Calculated properties

Calculations on ZnGeO<sub>3</sub> ilmenite with G0W0 from r2SCAN, with spin-orbit coupling where it matters, at 300 K yield a hole DOS effective mass (G0W0) of 8.84 mₑ.

With r2SCAN, we obtain for Al<sub>3</sub>Ga<sub>3</sub>Tl<sub>2</sub>Te<sub>10</sub> (R32) a formation energy of -0.49 eV atom⁻¹.

Calculations on Ga<sub>3</sub>ScS<sub>6</sub> (P-31c) with r2SCAN yield a total magnetic moment per atom of 0.00 μB/atom.

With r2SCAN+rVV10, we obtain for Pd<sub>2</sub>BaRa<sub>7</sub>Te<sub>2</sub> (P3m1) a formation energy of -0.81 eV atom⁻¹.

With r2SCAN, we obtain for YSi<sub>3</sub>O (P-3m1) a mean atomic volume of 18.4 A^3/atom.

Calculations on the (114) surface of LiLuMo2O8 (I-4) with r2SCAN (remark: perhaps lowered by a distortion) yield a specific surface energy of 0.61 J/m².

Calculations on the (111) surface of Mo<sub>3</sub>Sb<sub>5</sub>Te<sub>2</sub> (I4/mmm) with r2SCAN+rVV10 yield a specific surface energy of 1.33 J/m².

Calculations on Y<sub>4</sub>C<sub>3</sub> (I-43d) with r2SCAN yield a mean atomic volume of 17.4 A^3/atom.

Calculations on Ir<sub>3</sub>Rh<sub>2</sub>AgSb<sub>4</sub>Se<sub>8</sub> (P-3) (gap: HSE06, wavelength: 365, period: 100, width: 30, height: 150) with Meep, on r2SCAN+rVV10 yield an extinction ratio of the wire-grid polarizer at 365 nm of 41.9 dB and a WGP transmittance T at λ = 365 nm of 62 %.

Calculations on LaBaO<sub>2</sub> (R-3m) with r2SCAN yield a theoretical density of 6.75 g/cc, an energy relative to competing phases of 61 meV atom⁻¹, an E<sub>coh</sub> per atom of 5.85 eV atom⁻¹ and a N(E<sub>F</sub>) of 0.34 per eV per atom.

Calculations on chalcopyrite GaInP<sub>2</sub> (I-42d) (wavelength: 470, thickness: 400, diameter: 20, bias: 0.8, gap: HSE06, bands: semilocal) with HSE06, with r2SCAN's spin-orbit correction yield a calculated photodiode E<sub>g</sub> of 1.94 eV.

Calculations on the (11-23) surface of Mo<sub>2</sub>SiAs (P-6m2) with PBEsol yield a specific surface energy of 2.36 J/m².

Calculations on the (10-10) surface of Ti<sub>3</sub>ZnN<sub>2</sub> (P6<sub>3</sub>/mmc) with r2SCAN yield a specific surface energy of 1.71 J/m².

Calculations on the (0001) surface of ScAsS (P3m1) with r2SCAN yield a specific surface energy of 0.05 J/m².

Calculations on MgPo (P63/mmc) with r2SCAN+rVV10 yield a B<sub>0</sub> of 45 GPa.

Calculations on VTaC<sub>2</sub> (R-3m) with r2SCAN yield a formation energy of -0.58 eV atom⁻¹.

With r2SCAN, we obtain for K<sub>2</sub>GeH<sub>2</sub> (P-1) a width of the transparency window above the lowest plasmon of 2.05 eV, a spectral width of the hyperbolic region of 0.30 eV, a C*<sub>ab</sub> of 7, a color coordinate L* of 28, a CIELAB a* of -1 and a colour coordinate b* of -7.

With r2SCAN, we obtain for TiGeAs (P4/nmm) (spin-orbit: if heavy) a r2SCAN resistivity of a square wire of width 8 nm at room temperature, including any spin-orbit correction of 33.9 micro-ohm cm.

With G0W0 from r2SCAN, we obtain for TiCl<sub>2</sub> (P6<sub>3</sub>/mmc) a calculated direct QP gap (G₀W₀+SOC) of 1.46 eV and a calculated offset of the smallest direct gap above the band gap in G0W0 with SOC of 0.14 eV.

With harmonic phonons in HSE06 (as a correction to r2SCAN's), we obtain for SnZnRu<sub>4</sub>V<sub>2</sub> (P4/mmm) (element: Sn) a wavenumber of the lowest-lying q = 0 optical phonon at the HSE06 level (negative for an unstable mode) of 117 cm⁻¹, a highest Γ-point phonon frequency without LO-TO splitting (HSE06) of 321 cm⁻¹, a wavenumber of the softest cell-doubling phonon with the HSE06 hybrid functional (negative when imaginary) of 92 cm⁻¹, a wavenumber of the largest imaginary mode at the HSE06 level (written as negative, 0 if absent) of 0 cm⁻¹, a phonon ω<sub>max</sub> (HSE06) of 339 cm⁻¹ and an average phonon frequency (HSE06) of 201 cm⁻¹.

Calculations on InAu<sub>5</sub>Si (P4/mmm) with r2SCAN yield a spin polarization of the current (negative for minority spin) of 0.00 %, a minimum plasma frequency over all directions of 7.17 eV, a maximum plasma frequency over all directions of 7.75 eV, a resistivity scaling figure of merit ρ<sub>0</sub> × λ of 10.2 10⁻¹⁶ Ω m², a ρλ along the best axis of 9.7 10⁻¹⁶ Ω m² and a product of bulk resistivity and mean free path along the least favourable axis of 11.3 10⁻¹⁶ Ω m².

With HSE06, we obtain for Al<sub>5</sub>Mg<sub>6</sub>CsTe<sub>14</sub> (P1) a calculated bandgap of 3.11 eV.

With r2SCAN, we obtain for the (112) surface of CoFeCaB<sub>6</sub> (Imm2) a specific surface energy of 2.13 J/m².

Calculations on In<sub>4</sub>SeS<sub>3</sub> (P6<sub>3</sub>/mmc) with HSE06 yield a calculated E<sub>g</sub>^dir of 1.57 eV.

Calculations on GaBe<sub>2</sub>IrRuGe (P4mm) with r2SCAN yield a mean atomic volume of 12.1 A^3/atom.

Calculations on NiCrO2 (P21/m) with r2SCAN yield a theoretical density of 5.46 g/cc, an energy relative to competing phases of 107 meV atom⁻¹ and an E<sub>coh</sub> per atom of 5.16 eV atom⁻¹.

Calculations on AlInAuCuTe<sub>4</sub> (I-4) (temperature: 300) with r2SCAN yield a highest principal lattice thermal conductivity (LTC) at room temperature from an r2SCAN phonon BTE calculation of 0.72 W/mK, an isotope-pure κ<sub>ph</sub> at room temperature, averaged over directions (BTE, r2SCAN) of 0.65 W/mK, a four-phonon scattering fraction for heat-carrying modes at room temperature from the Boltzmann transport equation with r2SCAN of 31.5 %, a phonon mean free path at 50% cumulative lattice thermal conductivity at room temperature (BTE, r2SCAN) of 8.3 nm, a lattice thermal conductivity along the a axis at room temperature from the Boltzmann transport equation with r2SCAN of 0.72 W/mK and a r2SCAN lattice thermal conductivity κ<sub>L</sub> in the b direction at room temperature from the phonon Boltzmann equation of 0.72 W/mK.

With r2SCAN, we obtain for Au<sub>5</sub>Rb (P6/mmm) a theoretical density of 13.48 g/cc, an energy relative to competing phases of -43 meV atom⁻¹, an E<sub>coh</sub> per atom of 3.19 eV atom⁻¹ and a N(E<sub>F</sub>) of 0.22 per eV per atom.

Calculations on Fe<sub>6</sub>Ta<sub>4</sub>TiSb<sub>5</sub> (I-4) with r2SCAN yield a frequency of the softest optical mode at the Brillouin-zone center of 97 cm⁻¹ and an ω<sub>max</sub>(Γ) without LO-TO splitting of 305 cm⁻¹.

Calculations on TaHf<sub>3</sub>CaBa<sub>2</sub>KO<sub>12</sub> (P1) with r2SCAN yield a B<sub>0</sub> of 151 GPa.

With PBEsol, we obtain for Pr2AlGe4 (Pnma) (wavelength: 633, thickness: 10) a mean absorption cross section per unit volume of a small sphere in water at wavelengths from 400 to 700 nm of 12.4 μm² per μm³, a mean absorption cross section per unit volume of a small sphere in water at wavelengths from 700 to 1350 nm of 4.1 μm² per μm³ and a mean interband contribution to Im ε between 800 and 2500 nm of 44.1.

Calculations on the (001) surface of La3YW4B16 (Pm) with r2SCAN yield a specific surface energy of 2.13 J/m².